MnRa$_{2}$O$_{3}$ (Pnma, orthorhombic) by r2SCAN+U => E$_{form}$ -2.43 eV/atom
Rb2ZrTe3 (P21/c) by r²SCAN => E$_{form}$ -1.23 eV/atom
MoTaN (P4/nmm, tetragonal) by revTPSS => E$_{form}$ -0.83 eV/atom
Mg$_{2}$CaSr$_{3}$Ba$_{2}$Si$_{4}$O$_{16}$ (P3m1, trigonal) by r2SCAN+rVV10 => E$_{form}$ -3.32 eV/atom
Th5Ag2Bi (I4/mcm) by r²SCAN => E$_{form}$ -0.14 eV/atom
Zn$_{4}$Cu$_{2}$LaCa$_{3}$Sr$_{2}$Si$_{6}$ (C2/m, monoclinic) by r²SCAN => E$_{form}$ -0.53 eV/atom
La3InO6 (Cmc21) by r2SCAN+rVV10 => E$_{form}$ -3.26 eV/atom
AuK$_{3}$ (Cmce, orthorhombic) by r2SCAN+rVV10 => E$_{form}$ -0.11 eV/atom
Li2GeSe2S (Cmc21) by r2SCAN+rVV10 => E$_{form}$ -0.92 eV/atom
Cs2K2ZnIn2As4 (Pccm) by r²SCAN => E$_{form}$ -0.57 eV/atom
Cd$_{6}$Hg$_{26}$PbSe$_{32}$ (P$\bar{4}$3m, cubic) by r2SCAN+rVV10 => E$_{form}$ -0.28 eV/atom
TiSn4O10 (P-1) by HSE06 => E$_{form}$ -1.97 eV/atom
TiAlLaSrO$_{6}$ (P4mm, tetragonal) by r²SCAN => E$_{form}$ -3.54 eV/atom
OsNi$_{2}$Ta (Cmcm, orthorhombic) by r²SCAN => E$_{form}$ -0.27 eV/atom
Ga$_{12}$O$_{17}$ (C2/m, monoclinic) by r²SCAN => E$_{form}$ -2.00 eV/atom
CsSi2BO6 (I41/acd) by r²SCAN => E$_{form}$ -2.86 eV/atom
Ti4Pt2B9 (P3m1), no spin by r²SCAN => E$_{form}$ -0.87 eV/atom
Sr$_{7}$Na$_{2}$O$_{8}$ (R$\bar{3}$m, rhombohedral) by r2SCAN+rVV10 => E$_{form}$ -2.66 eV/atom
thortveitite-type Mg2As2O7 (C2/m) by HSE06 => E$_{form}$ -1.94 eV/atom
HfThSi$_{2}$O$_{8}$ (C2/c, monoclinic) by r²SCAN => E$_{form}$ -3.51 eV/atom
Ge$_{31}$TcTe$_{8}$Se$_{24}$ (R3m, rhombohedral) by r2SCAN+rVV10 => E$_{form}$ -0.11 eV/atom
Ti3O (P312) by r²SCAN => E$_{form}$ -1.52 eV/atom
RbNi6In3Sb2 (P-3m1) by r2SCAN+rVV10 => E$_{form}$ -0.17 eV/atom
In$_{2}$Sc$_{2}$Bi$_{2}$S$_{9}$ (P2$_{1}$/m, monoclinic) by r2SCAN+rVV10 => E$_{form}$ -1.13 eV/atom